Simulation summary

GGA-PBEsol predicts that Ta₂HfTiO₈ [No. 71] has an atomic volume of 11.6 Å3/atom.
PBE+U predicts that Na2TiCr2O7 [Fmmm] has a formation energy from the elements of -2.37 eV/atom.
GGA-PBEsol gives D019 Ti3Ga [P63/mmc] a bulk elastic modulus of 129 GPa.
GGA-PBEsol predicts that Ag₆Cu₆Sn₃Sb [No. 25] ((001) biaxial strain, ε = -4.5%) (remark: doubtful) has a density of states within about 0.4 eV of the Fermi energy of 0.255 states/eV per atom and an elastic strain energy of 21.33 meV atom⁻¹.
HSE06@PBE predicts that Bi₃SbSe₃Te₃ [No. 8] ((001) biaxial strain, ε = +3%) has a calculated Eg (direct) of 0.938 eV.
PET-MAD-S 1.6 (machine-learned potential) gives SnSi₄C₅ [No. 119] an elastic tensor component C44 of 188.3 GPa, a Poisson's ratio νH in the Hill approximation of 0.190, a Vickers hardness (empirical model) of 22.91 GPa, a longitudinal wave velocity of the polycrystalline aggregate of 9.662 km/s, an aggregate shear-wave velocity VS of 5.976 km/s and a Debye characteristic temperature from elastic data of 872.3 K.
DFT-LDA predicts that TaNbN2 [C2] (-3.6% uniaxial strain along [100], other dimensions held) (remark: doubtful: the gap is so narrow that the bands may be inverted) has an electron effective mass m* of 0.46 m_e.
PBE0@PBE gives Mg₂CdZnO₄ [No. 99] (P4mm ordered phase, 29% dissimilar pairs) a calculated energy band gap of 2.49 eV.